Formula	Space group	Functional	Result
VWP4	Cm	DFT-r2SCAN	occupation n_3d per V atom 4.1; occupied V 3d band center relative to the Fermi level -2.51 eV; occupation n_5d per W atom 5.2; occupied W 5d band center relative to the Fermi level -3.90 eV; occupation n_3p per P atom 3.4; occupied P 3p band center relative to the Fermi level -4.58 eV
La3IrC4	C2/m	DFT-r2SCAN	occupation n_5d per La atom 2.0; occupied La 5d band center relative to the Fermi level -2.87 eV; occupation n_4f per La atom 0.2; occupied La 4f band center relative to the Fermi level -2.50 eV; occupation n_5d per Ir atom 7.7; occupied Ir 5d band center relative to the Fermi level -3.42 eV
C6H8ClNO2	P21/c	r2SCAN+rVV10	occupation n_2p per C atom 2.7; centroid of the occupied C 2p PDOS (E_VBM = 0) -4.92 eV; occupation n_1s per H atom 0.6; centroid of the occupied H 1s PDOS (E_VBM = 0) -5.82 eV; occupation n_2p per O atom 4.8; centroid of the occupied O 2p PDOS (E_VBM = 0) -3.18 eV
FrBi2F7	Cmmm	DFT-r2SCAN	occupation n_6s per Bi atom 1.9; centroid of the occupied Bi 6s PDOS (E_VBM = 0) -7.72 eV; occupation n_6p per Bi atom 0.9; centroid of the occupied Bi 6p PDOS (E_VBM = 0) -4.65 eV; occupation n_2p per F atom 5.7; centroid of the occupied F 2p PDOS (E_VBM = 0) -3.28 eV
La2NiIr3Ge4	P-4m2	DFT-r2SCAN	occupation n_5d per Ir atom 8.1; occupied Ir 5d band center relative to the Fermi level -2.93 eV; occupation n_4s per Ge atom 1.4; occupied Ge 4s band center relative to the Fermi level -9.25 eV; occupation n_4p per Ge atom 2.8; occupied Ge 4p band center relative to the Fermi level -3.73 eV
Ba2GaAl4Si3	P-4m2	DFT-r2SCAN	occupation n_3p per Al atom 2.1; occupied Al 3p band center relative to the Fermi level -4.32 eV; occupation n_3p per Si atom 3.2; occupied Si 3p band center relative to the Fermi level -3.52 eV
Sr2IrInC	P4/mmm	DFT-r2SCAN	occupation n_2p per C atom 3.5; occupied C 2p band center relative to the Fermi level -3.20 eV
C10H12N2O2S	P-1	r2SCAN+rVV10	occupation n_2p per N atom 3.7; centroid of the occupied N 2p PDOS (E_VBM = 0) -6.18 eV; occupation n_3p per S atom 4.4; centroid of the occupied S 3p PDOS (E_VBM = 0) -1.14 eV